Q: What does HSE06 on r2SCAN geometries give for an O atom (bonded to 3 Ga; 2.71 Å from the defect) at an O vacancy holding one H (charge +1; as H on metal; the missing O was bonded to 1 In and 2 Ga; nearest metals Ga at 1.6 Å, Ga at 2.0 Å, In at 2.5 Å, Ga at 3.3 Å and Ga at 3.6 Å) in amorphous In-Ga mixed oxide with a molar In-to-Ga ratio of 1:5 (remark: such values missed their lab check; a learned potential made the glass)?
A: The ¹⁷O quadrupole coupling constant (C_Q) is 4.44 MHz.